## cubic Rb2CaCdF6 (#225)
HSE results
calculated widest DOS gap near the Fermi level EF: 7.225 eV
calculated energy of the lowest unoccupied state relative to the highest occupied state: 7.225 eV

## rhombohedral PtCu3(11-20) slab (#166), film thickness 4.0 Å
GGA-PBEsol results
DOS near EF (about ±0.2 eV): 0.759 states/eV per atom

## pyrite-type PbO2 (Pa-3), (110) surface, 3.8 Å film
LDA results
remark: doubtful: it includes the strain energy of another functional's geometry
surface energy: 0.92 J m-2

## orthorhombic CoC4N2H4Cl2 (#65), free-standing 2D crystal, 2 layers thick
r2SCAN+rVV10 results
magnetic moment per atom: 0.23 μB per atom